DFT results

Q: What does WC give for InGaP2N4O2 (space group P1) (remark: doubtful: it includes the strain energy of another functional's geometry)?
A: The energy of mixing from GaPN2O and InPN2O in the Cm structure is -0.814 meV/atom.